Computed values

amorphous Ga-Zn-O with Ga:Zn = 2:1, O atom (bonded to 2 Ga and 1 Zn; 2.84 Å from the defect) at an O vacancy holding one H (charge -1; as H on metal; the missing O was bonded to 2 Ga and 1 Zn; nearest metals Ga at 1.7 Å, Zn at 2.0 Å, Ga at 2.5 Å, Zn at 3.0 Å and Ga at 3.1 Å); LAK on r2SCAN geometries (remark: such values missed their lab check; a learned potential made the glass; metals trap two of the electrons); electric quadrupole coupling constant C_Q of the O-17 nucleus: 5.21 MHz